Calculated properties

Formula	System	Functional	Remark	Result
gaseous TiO(OH)	name: hydroxooxotitanium	ωB97M-V//ωB97X-D3(BJ)	-	positive-ion energy change on relaxing from the neutral's geometry -0.74 eV
gaseous Si(SiCl3)Cl2	name: dichloro(trichlorosilyl)silicon	ωB97M-V//ωB97X-D3(BJ)	-	positive-ion energy change on relaxing from the neutral's geometry -1.02 eV; anion relaxation energy (E<sub>relaxed</sub> − E<sub>neutral</sub> geometry) -0.96 eV
gaseous InFI2	name: fluorodiiodoindium	ωB97M-V//ωB97X-D3(BJ)	-	positive-ion energy change on relaxing from the neutral's geometry -0.49 eV; anion relaxation energy (E<sub>relaxed</sub> − E<sub>neutral</sub> geometry) -1.23 eV
gaseous SiHMe3	name: trimethylsilane	ωB97M-V//ωB97X-D3(BJ)	-	positive-ion energy change on relaxing from the neutral's geometry -1.01 eV
gaseous Nb(NtBu)H3	name: (tert-butylimido)trihydridoniobium	ωB97M-V//ωB97X-D3(BJ)	-	positive-ion energy change on relaxing from the neutral's geometry (ion undergoes rearrangement) -2.42 eV; anion relaxation energy (E<sub>relaxed</sub> − E<sub>neutral</sub> geometry) -0.37 eV
gaseous BiI	name: bismuth monoiodide	ωB97M-V//ωB97X-D3(BJ)	-	positive-ion energy change on relaxing from the neutral's geometry -0.03 eV
gaseous ZrCl(OEt)	name: chloro(ethoxo)zirconium	ωB97M-V//ωB97X-D3(BJ)	a ground state's spin is unsure; not a one-electron transition, so may not be a spectrum's first strong band	positive-ion energy change on relaxing from the neutral's geometry -0.32 eV
gaseous CF2	name: difluorocarbene	ωB97M-V//ωB97X-D3(BJ)	-	positive-ion energy change on relaxing from the neutral's geometry -0.86 eV
gaseous MoCp2(NH2)	name: amidobis(cyclopentadienyl)molybdenum	ωB97M-V//ωB97X-D3(BJ)	-	positive-ion energy change on relaxing from the neutral's geometry -0.22 eV
gaseous Ta(OH)3	name: trihydroxotantalum	ωB97M-V//ωB97X-D3(BJ)	-	positive-ion energy change on relaxing from the neutral's geometry -0.15 eV
gaseous AlMe(NEt2)	name: (diethylamido)(methyl)aluminium	ωB97M-V//ωB97X-D3(BJ)	-	positive-ion energy change on relaxing from the neutral's geometry -1.34 eV; anion relaxation energy (E<sub>relaxed</sub> − E<sub>neutral</sub> geometry) -0.31 eV
gaseous Fe(CO)4(NCMe)	name: (acetonitrile)tetracarbonyliron	ωB97M-V//ωB97X-D3(BJ)	-	positive-ion energy change on relaxing from the neutral's geometry -0.87 eV
gaseous Ru(NH2)2	name: diamidoruthenium	ωB97M-V//ωB97X-D3(BJ)	a ground state's spin is unsure	positive-ion energy change on relaxing from the neutral's geometry -0.23 eV
gaseous ReO3Br	name: bromotrioxorhenium	ωB97M-V//ωB97X-D3(BJ)	-	positive-ion energy change on relaxing from the neutral's geometry -0.18 eV; anion relaxation energy (E<sub>relaxed</sub> − E<sub>neutral</sub> geometry) -0.51 eV
gaseous Fe(C4H6)(CO)2	name: (butadiene)dicarbonyliron	ωB97M-V//ωB97X-D3(BJ)	a ground state's spin is unsure	positive-ion energy change on relaxing from the neutral's geometry -0.76 eV
gaseous Te(tBu)F	name: (tert-butyl)fluorotellurium	ωB97M-V//ωB97X-D3(BJ)	-	positive-ion energy change on relaxing from the neutral's geometry -0.08 eV; anion relaxation energy (E<sub>relaxed</sub> − E<sub>neutral</sub> geometry) -0.77 eV